{"compound": "transformation of H2O plus Cd(OH)(SH)(H2O)2 into H2S plus Cd(OH)2(H2O)2 under aqueous conditions", "system": "1 molar in pure water, molecules treated as undissociated, explicit solvent omitted", "method": "r2SCAN-D4/SMD//B3LYP-D4", "remark": "checked against only a few measurements", "Gibbs energy of reaction at 25 °C [kJ/mol]": 68.2}
{"compound": "transformation of HCl plus Hf(OH)3(OHfF3) into HfF3Cl plus Hf(OH)4 under aqueous conditions", "system": "1 molar in pure water, molecules treated as undissociated, explicit solvent omitted", "method": "ωB97M-V/SMD//B3LYP-D4", "remark": "checked against only a few measurements", "Gibbs energy of reaction at 25 °C [kJ/mol]": -3.2, "electronic energy of reaction [kJ/mol]": 3.5}